Computed values

Compound & Symmetry & Case & Functional & Remark & Workfunction [eV] \\
\hline
Ti$_2$V$_3$C$_4$ & C2/m & (0 0 1) surface, 19.0 Å slab & HSE & - & 3.07 \\
Ta$_2$W$_2$Mo & R-3m & (11-20) surface, 9.0 Å slab & GGA-PBEsol & - & 4.77 \\
Ti$_2$Nb$_2$CN$_3$ & P4/mmm & (1 1 0) surface, 4.3 Å slab & HISS & doubtful & 2.72 \\
CrRu2 & Pnma & (100) surface, 5.1 Å film & rev-vdW-DF2 & - & 4.90 \\